Calculated properties

a-Ga-Zn-O (cation ratio Ga:Zn = 1:5), random atom, defect-free | LAK ΔSCF on r2SCAN geometries (remark: not checked against measurements; a learned potential made the glass) | avg. ΔBE(Zn 2p) (14 sites, vs. mean Zn BE of the defect-free film): 0.06 eV | ΔBE(Zn 2p) relative to the Zn mean in the defect-free film (min of 14 sites): -0.70 eV | Zn 2p core-level shift (CLS) from the mean Zn 2p BE of the defect-free film, maximum across 14 sites: 0.91 eV | intersite spread in the chemical shift of the Zn 2p photoelectron binding energy (1σ, 14 sites): 0.40 eV | site-averaged Zn 2p CLS in 3-fold oxygen coordination (3 sites, site BE minus mean Zn BE in the defect-free film): 0.66 eV | site-averaged Zn 2p CLS in 4-fold oxygen coordination (10 sites, site BE minus mean Zn BE in the defect-free film): -0.10 eV
quartz-type germanium dioxide, Hf$_{\mathrm{Ge}}$-V$_{\mathrm{Ge}}$, charge 0 | DFT (r2SCAN) | Bader charge of one O atom 3.4 Å from the defect center (2nd highest of 3 distinct values at that distance): -0.62 e | O Bader charge Q$_B$ (single atom, 3.4 Å from defect centre, max. value among 3 types there): -0.55 e | Q_O (Bader, single atom at r = 3.5 Å from the defect centre): -1.27 e | Q_O (Bader, single atom at r = 3.6 Å from the defect centre): -1.27 e | Q_Ge (Bader, single atom at r = 3.7 Å from the defect centre): 2.48 e | Q_O (Bader, single atom at r = 4.0 Å from the defect centre): -1.29 e
amorphous SiO2 with 4.1 OH per nm², band of the torsion of OH bonded to Si (mixed with the motion of the slab's own bonds; skeletal bend at Si bonded to four O; the higher in wavenumber of 2 such; one mode per cell) at the reacting site after the step O-H* + SiMe3(OEt) → O-SiMe2(OEt)* + CH4, 1.5 nm² cell | DFT (PBEsol) (remark: such values missed their lab check in r2SCAN+rVV10; one small patch, and a learned potential made the glass; the product may have lower forms; less sure, as it couples to atoms that were held) | harmonic frequency ω: 845 cm-1
Cu_Mo substitutional defect at the coincidence-site interface of tetragonal-phase MoSi$_2$(110) and Ta-terminated WC-structured TaN(0001), most stable site, one solute atom per 0.71 nm², matched at 4:9 surface cells, rotated by 0.1°, TaN strained by 2.8% and 2.5% | DFT (r2SCAN) (remark: an idealized interface, with no sites tried inside the TaN) | shortest Cu-Si distance from the solute: 2.31 angstrom | shortest Cu-Ta distance from the solute: 2.66 angstrom | shortest Cu-Mo distance from the solute: 2.90 angstrom | Bader charge of the copper solute: -0.51 e | local magnetic moment of the Cu solute from Hirshfeld analysis: 0.00 μ_B | Voronoi cell volume of the Cu solute: 13.3 Å^3
amorphous In2O3, H atom (of a hydroxyl; nearest O at 0.973 and 2.18 Å; its O has In at 2.19 Å (which has 6 O), In at 2.27 Å (6 O), In at 2.29 Å (5 O)) at interstitial H (charge -1; as a hydroxyl; nearest metals In at 2.6 Å, In at 2.7 Å, In at 2.7 Å, In at 2.9 Å and In at 3.5 Å) | LAK on r2SCAN geometries (remark: such values missed their lab check, which had only other elements; a learned potential made the glass; it may ionize in a larger cell; metals trap two of the electrons, and in HSE06 such forms are almost never as stable as charge +1; includes a lasting rearrangement of the glass) | quadrupolar coupling C_Q(²H): 0.275 MHz | electric field gradient asymmetry parameter: 0.01
thermal ALD of CoSi2 on Si-terminated CoSi2(111) from Co(iPr-amd)2, then SiH4, doses: 10 Pa for 2 s then 100 Pa for 10 s, with 5 s purges, iPr-amd: N,N'-diisopropylacetamidinate | a mean-field microkinetic model on r2SCAN+rVV10//rev-vdW-DF2 (worse than guessing on published processes) (remark: this model missed its lab check; growth from the precursor alone may be false; the precursor already loosens a ligand as it lands; the model has no sink for the precursor's carbon, so any that stays limits growth; the precursor may be bound too weakly, as this method favours another spin; saturation is unsure, as dense layers rebuild the surface; no growth of CoSi2, with solid C favoured; that may be false, as this functional puts deposition too far uphill) | net per-cycle Co growth at 300 °C: 0.050 atoms/nm² | net per-cycle Si growth at 300 °C: 0.099 atoms/nm²
reaction Rh(EtCp)(cod)* → Rh(cyclo[CCH2CH2CHCHCH2CH2CH])(EtCp)* + H* on Rh(211) precovered with 7.9 NH per nm², 1.78 nm² cell, cod: 1,5-cyclooctadiene | harmonic transition-state theory on RPBE//rev-vdW-DF2 (remark: any barrier to entering the layer is left out; may be too fast, as any rise to the separated fragments isn't counted) | log10(reaction probability per collision from the gas) at 300 °C, site blocking by the layer ignored: -19.4
SiF$_3$* ⟶ SiF$_2$* + F* on the Si-terminated ZrSi$_2$(021) surface (c < a < b) | rev-vdW-DF2 (remark: not checked against measurements) | Δ$_r$E for separately adsorbed species: 0.05 eV